Calculated properties

Compound, Case, Theory, Remark, Arrhenius activation energy of desorption of the gaseous product (250 °C) [eV], Log10 of the rate constant of desorption of the gaseous product in s⁻¹ (250 °C)
a-SiO2 with an OH site density of 4.1 sites/nm², "reaction O-H* + Ru(acac)2(CO)2 → O-Ru(acac)(CO)2* + Hacac (Ru(acac)2(CO)2 = bis(acetylacetonato)dicarbonylruthenium) at a full inhibitor layer of (dimethylamino)trimethylsilane (bound by SiMe3(NMe2) + H* → SiC3H9* + C2H7N; 2.8 per nm²), less one molecule per cell,, 1.45 nm² cell, gas at 10 Pa", transition-state theory on optB88-vdW//r²SCAN+rVV10, not checked against measurements; one patch of a glass that a learned potential made; the slab has a lower form; with estimated vibrations, 0.89, 10.4